Simulation summary

When an In atom (bonded to 6 O at 2.13 to 2.33 Å) in a-InGaZnO4 model prepared by cooling at 270 K/ps (defect-free, melt-quenched sample 7) is calculated with HSE06 on r2SCAN geometries (remark: such values missed their lab check, which had only other elements; a learned potential made the glass), the ¹¹⁵In nuclear quadrupole coupling constant (C_Q) is -194 MHz.
We ran PBEsol + Boltzmann transport with electron-phonon scattering on lanthanum monoiodide (#194) (remark: the same calculation in r2SCAN missed its lab check on Hall coefficients for a constant mean free path; the structure isn't fully relaxed; without dispersion, so weakly bound layers or chains may lie too far apart; so anisotropic that a polycrystal's value can lie far from the mean) and found that its ordinary Hall effect (OHE) coefficient in a weak a-axis magnetic field at 295 K (negative for electrons) is -8.12 ×10⁻¹⁰ m³/C, its low-field ordinary Hall coeff. (295 K, B ∥ c, n-type negative) is -13.4 ×10⁻¹⁰ m³/C, its direction-averaged initial slope dρ_H/dB of the ordinary Hall resistivity at 295 K (negative if electron-like) is -9.88 ×10⁻¹⁰ m³/C and its lattice-scattering-limited Hall mobility at 295 K based on averages over directions is 38 cm²/(V s).
When the etch step (*O)3Si(NH2) + HF(g) + H2O(g) → (*O)3SiF + H2O(g) + NH3(g) (HF replacing NH2, with H2O as the proton's relay) on α-cristobalite SiO2(101) with 4.9 single silanols per nm² (1.63 nm² cell) is calculated with transition-state theory on r2SCAN+rVV10 (remark: this method missed its lab check on barriers; the products lie above the transition state), the log10 of the rate constant in s⁻¹ for reaction from the adsorbed state at 25 °C is 3.3, the log10 of the rate constant in s⁻¹ for reaction from the adsorbed state at 250 °C is 6.7 and the log10 of the rate constant in s⁻¹ for reaction from the adsorbed state at 600 °C is 8.4.
We ran GGA-PBEsol on rutile TiO2:Ga (3 Ga_Ti + 1 Ga_i per 16 f.u.) (lowest-energy configuration found, relaxed to zero stress, space group P1, parent rutile axes with a ≤ b) (remark: the same calculation in r2SCAN+rVV10 missed its lab check; the rutile cell can't hold a distortion that may lower it; undoped rutile TiO2 comes out much too soft) and found that its a-axis soft-mode frequency is 212 cm⁻¹, its soft-mode frequency along the b axis is 178 cm⁻¹, its soft-mode frequency along the c axis is 256 cm⁻¹, its Δε_soft/ε_ion along a is 0.24, its fraction of the b-axis ionic permittivity due to the soft mode is 0.15 and its proportion of the ionic dielectric response along c arising from the soft phonon is 0.21.
When [VO(OH)3] dissolved in water (tetrahedral configuration, multiplicity 1) is calculated with ωB97M-V/SMD//B3LYP-D4 with 12 explicit outer waters, the average net IAO charge on all outer waters combined is 0.18 e.
We ran r2SCAN+rVV10 on the reaction AsH3(g) → AsH2* + H* (dissociative adsorption; AsH2 goes to the Si atom and H to the Ge atom) at two neighbouring rebonded atoms at a step's foot (bare Si and bare Ge) on otherwise hydrogen-covered silicon (001)-(2×1) surface with SB steps in the rebonded configuration (4.73 nm² surface cell) and found that its As–Si distance for the bond formed in the reaction, in the product is 2.38 angstrom and its H–Ge distance for the bond formed in the reaction, in the product is 1.54 angstrom.
When the 180° polarization domain wall on the (100) plane of orthorhombic ZrO2 (space group No. 29, Pca2_1) (with the tetragonal pattern reversed and the polar layers shifted by half a cell) is calculated with r2SCAN+rVV10 (remark: not checked against measurements), the calculated band gap (of a single domain, on the supercell's k-mesh) is 4.40 eV, the calculated band gap (with the walls, on the supercell's k-mesh) is 4.33 eV, the upward shift of the valence band top from its single-domain position is 0.02 eV and the conduction band offset relative to a single domain is -0.05 eV.
We ran ωB97X-D3(BJ) on the product-side complex on the gas-phase ligand-exchange pathway from RhCl(PF3)2 + AlI3 to RhI(PF3)2 + AlClI2 (total electron spin 0) and found that its relative entropy at 298 K and 1 bar (vs. separated reactants) is -185.3 J/(mol K), its bond length d_Rh–I of the additional bond between the two reacting species is 2.67 angstrom, its Mayer bond order of the additional Rh–I bond between the two reactants is 0.64 and its sum of Hirshfeld charges on the atoms of the first reactant is -0.05 e.
We ran ωB97M-V without VV10//ωB97X-D3(BJ) on gaseous WF2Cl3 (name: trichlorodifluorotungsten) (remark: not checked against measurements) and found that its static isotropic electronic polarizability α_iso is 13.2 Å^3.
We ran HSE06 on r2SCAN geometries on a Ga atom (with a share of the trapped electrons; neighbours O at 1.85, 1.87 and 1.91 Å; nearest metal In at 2.69 Å; 5.87 Å from the defect) at interstitial H (charge -1; as a hydroxyl; nearest metals Zn at 2.5 Å, In at 2.6 Å, In at 2.6 Å, Zn at 2.9 Å and Ga at 3.0 Å) in amorphous In-Ga-Zn oxide (In:Ga:Zn = 2:2:1) (remark: such values missed their lab check; a learned potential made the glass; metals trap two of the electrons, and in HSE06 such forms are almost never as stable as charge +1; includes a lasting rearrangement of the glass) and found that its ⁷¹Ga quadrupolar coupling constant C_Q is -16.8 MHz and its quadrupole asymmetry parameter η is 0.57.
We ran ωB97M-V without VV10//ωB97X-D3(BJ) on gaseous BH2(NH3) (name: amminedihydridoboron) and found that its dipole moment μ is 5.57 D.
We ran harmonic transition-state theory on r2SCAN+rVV10//rev-vdW-DF2 on SiF3N(CH3)2* dissociation to N(CH3)2* + SiF3* on NbSi2(10-12)-Si (remark: the same calculation in rev-vdW-DF2 missed its lab check on barriers; DFT didn't follow the whole path) and found that its lg(k_fwd/s⁻¹) at 200 °C is 5.8, its lg(k_fwd/s⁻¹) at 300 °C is 6.8, its lg(k_fwd/s⁻¹) at 400 °C is 7.5, its log10 of the backward rate constant in site⁻¹ s⁻¹ at 300 °C and unit coverages is 1.1 and its base-10 logarithm of the reactive sticking coefficient at 300 °C is -5.6.